First-principles data

r²SCAN run on melt-quenched amorphous InGaZnO₄ (quench rate 3 K/ps), Ga atom (bonded to 4 O; 3.87 Å from the defect) at an O vacancy (charge 0; the missing O was bonded to 2 In, 1 Ga and 1 Zn; nearest metals Zn at 1.5 Å, In at 1.9 Å, Ga at 2.1 Å, In at 3.0 Å and Ga at 3.6 Å) (remark: such values missed their lab check; a learned potential made the glass; includes a lasting rearrangement of the glass) finished: NQCC C_Q for Ga-71 = 31.1 MHz, electric-field-gradient (EFG) asymmetry η = 0.59
HSE06 on r²SCAN geometries run on amorphous In-Ga-Zn-O (In:Ga:Zn = 1:3:2), Ga atom (bonded to 5 O; to 4 O without the defect; 3.47 Å from the defect) at an O vacancy holding one H (charge -1; as H on metal; the missing O was bonded to 2 In, 1 Ga and 1 Zn; nearest metals In at 2.0 Å, In at 2.2 Å, Ga at 2.2 Å, Zn at 2.3 Å and Ga at 3.5 Å) (remark: such values missed their lab check; a learned potential made the glass; metals trap two of the electrons, and in HSE06 such forms are almost never as stable as charge +1) finished: NQCC C_Q for Ga-71 = 4.3 MHz
LAK on r²SCAN geometries run on amorphous In-Ga-Zn-O (In:Ga:Zn = 1:4:1), Ga atom (bonded to 5 O; 2.56 Å from the defect) at interstitial H (charge -1; as a hydroxyl; nearest metals Ga at 2.6 Å, In at 2.7 Å, In at 2.8 Å, In at 2.9 Å and Zn at 2.9 Å) (remark: such values missed their lab check; a learned potential made the glass; metals trap two of the electrons, and in HSE06 such forms are almost never as stable as charge +1; includes a lasting rearrangement of the glass) finished: NQCC C_Q for Ga-71 = -8.3 MHz
r²SCAN run on amorphous In-Ga-Zn oxide (In:Ga:Zn = 4:2:3), Ga atom (bonded to 4 O; to 5 O without the defect; 2.19 Å from the defect) at an O vacancy holding two H (charge +2; as one H on metal and a hydroxyl; the missing O was bonded to 2 In and 2 Ga; nearest metals Ga at 1.8 Å, Ga at 2.2 Å, In at 2.4 Å, In at 2.5 Å and Zn at 3.5 Å) (remark: such values missed their lab check; a learned potential made the glass) finished: NQCC C_Q for Ga-71 = 25.4 MHz, electric-field-gradient (EFG) asymmetry η = 0.38
LAK on r²SCAN geometries run on amorphous In-Ga-Zn oxide (In:Ga:Zn = 2:1:1), Ga atom (bonded to 5 O at 1.84 to 2.27 Å), defect-free, quenched sample 3 (remark: such values missed their lab check; a learned potential made the glass) finished: NQCC C_Q for Ga-71 = 12.1 MHz
r²SCAN run on amorphous In-Ga-Zn-O (In:Ga:Zn = 3:1:2), Ga atom (bonded to 4 O and 1 H; to 4 O without the defect; 1.88 Å from the defect) at interstitial H (charge -1; as H on metal; nearest metals In at 1.7 Å, Ga at 1.9 Å, Zn at 2.9 Å, Ga at 3.0 Å and Ga at 3.2 Å) (remark: such values missed their lab check; a learned potential made the glass; usually not the lowest form at this charge) finished: NQCC C_Q for Ga-71 = 21.6 MHz, electric-field-gradient (EFG) asymmetry η = 0.75
LAK on r²SCAN geometries run on amorphous Ga-Zn-O with Ga:Zn = 1:5, Ga atom (neighbours O at 1.82, 1.83 and 1.86 Å; H at 1.62 Å; nearest metal Zn at 3.09 Å; 1.39 Å from the defect) at an O vacancy holding two H (charge +2; as one H on metal and a hydroxyl; the missing O was bonded to 2 Ga and 1 Zn; nearest metals Ga at 1.4 Å, Zn at 1.9 Å, Ga at 2.3 Å, Zn at 3.6 Å and Zn at 3.6 Å) (remark: such values missed their lab check; a learned potential made the glass; includes a lasting rearrangement of the glass) finished: NQCC C_Q for Ga-71 = 7.3 MHz, electric-field-gradient (EFG) asymmetry η = 0.09
HSE06 on r²SCAN geometries run on amorphous In-Ga-Zn-O (In:Ga:Zn = 1:1:2), Ga atom (bonded to 4 O; 2.93 Å from the defect) at an O vacancy (charge +2; the missing O was bonded to 2 Ga and 1 Zn; nearest metals Zn at 1.9 Å, Ga at 2.2 Å, Zn at 2.5 Å, Zn at 2.6 Å and Ga at 2.9 Å) (remark: such values missed their lab check; a learned potential made the glass; includes a lasting rearrangement of the glass) finished: NQCC C_Q for Ga-71 = -11.8 MHz
HSE06 on r²SCAN geometries run on amorphous Ga-Zn-O with Ga:Zn = 5:1, Ga atom (bonded to 4 O at 1.77 to 1.88 Å) (the higher in coupling of 2 such), quenched sample no. 2, free of defects (remark: such values missed their lab check; a learned potential made the glass) finished: NQCC C_Q for Ga-71 = -21.6 MHz
HSE06 on r²SCAN geometries run on amorphous In-Ga-Zn-O (In:Ga:Zn = 1:3:6), Ga atom (bonded to 4 O at 1.81 to 1.86 Å), quenched sample no. 1, free of defects (remark: such values missed their lab check; a learned potential made the glass) finished: NQCC C_Q for Ga-71 = 15.4 MHz
LAK on r²SCAN geometries run on amorphous In-Ga-O with In:Ga = 1:5, Ga atom (bonded to 4 O; 3.72 Å from the defect) at interstitial H (charge -1; as a hydroxyl; nearest metals Ga at 2.5 Å, Ga at 2.5 Å, Ga at 2.7 Å, Ga at 3.0 Å and Ga at 3.1 Å) (remark: such values missed their lab check; a learned potential made the glass; metals trap two of the electrons, and in HSE06 such forms are almost never as stable as charge +1; includes a lasting rearrangement of the glass) finished: NQCC C_Q for Ga-71 = 14.2 MHz
r²SCAN run on amorphous Ga2O3, Ga atom (bonded to 5 O; to 4 O without the defect; 3.53 Å from the defect) at interstitial H (charge -1; as H on metal; nearest metals Ga at 1.5 Å, Ga at 2.7 Å, Ga at 2.9 Å, Ga at 3.1 Å and Ga at 3.4 Å) (remark: such values missed their lab check; a learned potential made the glass; usually not the lowest form at this charge) finished: NQCC C_Q for Ga-71 = -13.7 MHz, electric-field-gradient (EFG) asymmetry η = 0.42
LAK on r²SCAN geometries run on amorphous In-Ga-Zn oxide (In:Ga:Zn = 1:2:1), Ga atom (bonded to 5 O; 3.38 Å from the defect) at interstitial H (charge -1; as a hydroxyl; nearest metals Ga at 2.5 Å, Ga at 2.6 Å, Ga at 2.6 Å, In at 2.7 Å and Ga at 3.4 Å) (remark: such values missed their lab check; a learned potential made the glass; metals trap two of the electrons, and in HSE06 such forms are almost never as stable as charge +1; includes a lasting rearrangement of the glass) finished: NQCC C_Q for Ga-71 = 8.5 MHz
r²SCAN run on amorphous In-Ga-Zn oxide (In:Ga:Zn = 4:1:1), Ga atom (bonded to 5 O at 1.88 to 2.11 Å), defect-free, quenched sample 3 (remark: such values missed their lab check; a learned potential made the glass; the sign means little, as η is near 1) finished: NQCC C_Q for Ga-71 = -6.3 MHz, electric-field-gradient (EFG) asymmetry η = 0.93
r²SCAN with semicore states run on amorphous In-Ga-Zn-O (In:Ga:Zn = 3:2:1), Ga atom (bonded to 4 O at 1.82 to 1.90 Å), quenched sample no. 1, free of defects (remark: such values missed their lab check; a learned potential made the glass) finished: NQCC C_Q for Ga-71 = -17.9 MHz
HSE06 on r²SCAN geometries run on amorphous In-Ga-Zn oxide (In:Ga:Zn = 2:2:1), Ga atom (bonded to 4 O; 3.72 Å from the defect) at interstitial H (charge -1; as H on metal; nearest metals In at 1.8 Å, In at 2.1 Å, Ga at 3.3 Å, Zn at 3.4 Å and In at 3.6 Å) (remark: such values missed their lab check; a learned potential made the glass; usually not the lowest form at this charge) finished: NQCC C_Q for Ga-71 = -14.0 MHz
LAK on r²SCAN geometries run on amorphous In-Ga-Zn-O (In:Ga:Zn = 2:3:1), Ga atom (bonded to 5 O at 1.87 to 2.17 Å), quenched sample no. 2, free of defects (remark: such values missed their lab check; a learned potential made the glass) finished: NQCC C_Q for Ga-71 = 19.0 MHz